DFT results

Q: What does PBE+SOC give for LiAgTe [P4/nmm, #129]?
A: The calculated VBM–CBM gap is 0.00 eV.

Q: What does BLYP give for Cd₂SSe [Pmc2₁, #26] (Pmc21 atomic arrangement with 25% mixed pairs)?
A: The calculated VBM–CBM gap is 0.56 eV.

Task: estimate the GW (G0W0 from PBE) result for Ga₃AlN₄ [Pm, #6] (pressurized to 16 GPa).
Answer: calculated VBM–CBM gap 4.32 eV
When Al0.25Ga0.75N (alloy, amorphous) is measured, the optical gap is 4.1 eV (film, from transmission cutoff near 300 nm, UV-visible transmission).

Task: estimate the AM05 result for GeSb2SeTe3 [Imm2].
Answer: calculated VBM–CBM gap 0.00 eV